Calculated properties

compound; space group; case; method; remark; result
reaction Ru(CH2CHCHCH2)(PhEt)* → Ru(PhEt)* + CH2CHCHCH2* on Ru(0001) precovered with 3.8 NH per nm²; -; 1.59 nm² cell, PhEt: ethylbenzene; optB88-vdW//rev-vdW-DF2; "the same calculation in rev-vdW-DF2 missed its lab check on clean surfaces' barriers; the barrier may be far too high, as the path may not begin at the reactant's lowest pose; DFT didn't follow the whole path"; "transition-state level on the energy profile, with the gas-phase reactant as zero -1.55 eV; ΔE_TS relative to the clean surface (gas-phase reference for both) 1.11 eV"
amorphous oxide of In and Ga in the atomic ratio 3:1; -; "In atom (bonded to 6 O; to 5 O without the defect; 3.68 Å from the defect) at an O vacancy holding one H (charge -1; as H on metal; the missing O was bonded to 3 In and 1 Ga; nearest metals Ga at 1.7 Å, In at 1.9 Å, In at 2.4 Å, In at 2.5 Å and In at 3.6 Å)"; HSE06 on r2SCAN geometries; "such values missed their lab check, which had only other elements; a learned potential made the glass; it may ionize in a larger cell; metals trap two of the electrons, and in HSE06 such forms are almost never as stable as charge +1"; ¹¹⁵In NQCC (C_Q) 290 MHz
unpassivated Pt(111) surface; -; "reaction Et* + H* → C2H6 (ligand's removal by adsorbed hydrogen; following C2H6 → Et* + H*), 1.07 nm² cell"; transition-state theory on r2SCAN+rVV10; "not checked against measurements; its electronic state is in doubt"; "log10 of the rate constant in s⁻¹ at 100 °C 1.2; log10 of the rate constant in s⁻¹ at 200 °C 3.8; log10 of the rate constant in s⁻¹ at 300 °C 5.5; log10 of the rate constant in s⁻¹ at 400 °C 6.6"
molybdenum (Mo); Im-3m, No. 229; Pd solute atom at the (110) surface, unreconstructed, with the step along [1-11], on the vicinal (5 4 -1) surface with terraces 11.5 Å wide, one Pd per 8.1 Å of step, with Pd in place of a step-edge Mo atom; DFT (PBEsol); converged only to about 0.04 eV; work-function shift Δφ with respect to the clean surface 0.02 eV